formula	symmetry	system	functional	remark	result
In2HgTe2	P-1	cadmium substitutional on indium (Cd_In) (next to 2 Hg and 4 Te), 1-in-12 replacement	SG4	-	density of states within about 0.4 eV of the Fermi level 0.351 states/eV per atom
SrPtH4	Immm	neutral hydrogen vacancy (V_H), calculated in a cell of 36 atoms	PBEsol	-	largest spin moment on one atom 0.283 μB
HfZr4C5	C2/m	tungsten substitutional on zirconium (W_Zr) (site 1 of 2), 1-in-12 replacement	r²SCAN	-	density of states within about 0.4 eV of the Fermi level 0.178 states/eV per atom
WMoS2Te2	-	arsenic substitutional on sulfur (As_S) (next to 1 Mo and 2 W) in a sheet, 1-in-12 replacement	PET-OMat-S+D3(BJ) (machine-learned potential)	-	substitution energy 1.66 eV
TlC4O2F2	P-1	-	M05	-	computed widest gap near the Fermi level 4.762 eV; computed gap between filled and empty levels 4.762 eV
IrPdNi2Si2	P4mm	aluminum substitutional on silicon (Al_Si) (next to 1 Ir, 4 Ni and 4 Pd), 1-in-8 replacement	r2SCAN+SOC	doubtful: it includes the strain energy of another functional's geometry	substitution energy 0.41 eV
SrCaAu2Sn2	P-3m1	-	vdW-DF2	doubtful	density of states within about 0.4 eV of the Fermi level 0.390 states/eV per atom
infinite-layer SrCuO2	-	-	r2SCAN+D3(BJ)	-	density of states within about 0.4 eV of the Fermi level 0.178 states/eV per atom
CaAu2Al	R-3m	(11-20)-oriented surface, 4.5 Å thick film	HSEsol	-	work function 3.12 eV
InGa4Al3Sb8	Cm	Se substituting for Sb (site 2 of 8), 1 in 24	PET-OMat-S (machine-learned potential)	-	substitution energy -0.74 eV
Al4Ta2C5	C2/m	-	mBEEF	-	density of states within about 0.4 eV of the Fermi level 0.136 states/eV per atom
SnGeSeTe	Pm	freestanding sheet, 1L	rev-vdW-DF2	doubtful	electron affinity 3.54 eV